First-principles data

r2SCAN run on DyCuAl3 (I4mm) finished: formation energy of the most stable exchange antisite pair = 0.26 eV
r2SCAN run on VCsTe₂ (C2/c, #15) finished: enthalpy of formation = -0.9 eV/atom
r2SCAN run on PbSi₂₆C₂₇ (F4̄3m, #216), (110) surface finished: γ_surf = 3.0 J m-2
r2SCAN run on PdBaSi₃ (I4mm, #107), (100) surface finished: work function φ = 3.5 eV
r2SCAN+rVV10 run on SnSrS₃ (Pnma, #62) finished: V/N = 23 Å³/atom
r2SCAN run on Zr₇LaSr₈O₂₄ (P1̄, #2), (203̄) surface finished: γ_surf = 1.1 J m-2
r2SCAN run on GaAg₃La₄ (Pmm2, #25) finished: shear modulus = 8 GPa, modulus of elasticity in tension = 23 GPa
G0W0 from r2SCAN run on Ba2SmInSe5 (Cmc21), against: water (remark: 4f levels left out) finished: calculated E_g (G0W0) = 2.43 eV
an optimally tuned hybrid (PBE-based, with a spin-orbit correction) run on MgSrAsF (P4/nmm, #129) finished: calculated E_g^dir − E_g (optimally tuned hybrid) = 0.00 eV
r2SCAN run on SrPtIn (Pnma), (112) surface finished: work function φ = 3.2 eV
BEEF-vdW, on RPBE's structures run on CoFe₆Ge (R3̄m, #166), (112̄0) surface, slab: large finished: BEEF-vdW oxygen adsorption energy E_ads = -0.79 eV
r2SCAN+rVV10 run on Au₂RbSb₂ (C2/m, #12), (311̄) surface finished: γ_surf = 0.5 J m-2
HSEsol run on Mg8Cd8Te3Se12S (C2) finished: calculated E_g = 2.3 eV
r2SCAN run on potassium hexaboride (Pm3̄m, #221) finished: K_0 = 139 GPa
r2SCAN+rVV10 run on NbTl₃S₄ (I4̄3m, #217) finished: calculated smallest direct gap = 2.60 eV [observed: band gap = 2.58 eV]
r2SCAN run on Zn₄Li₁₀O₉ (P4₂/nmc, #137) finished: shear modulus = 62 GPa, modulus of elasticity in tension = 156 GPa